Computed values

Task: estimate the r2SCAN+rVV10 result for Cs2GaTaSe5 in C2.
Answer: magnetic moment 0.0 Bohr magnetons per atom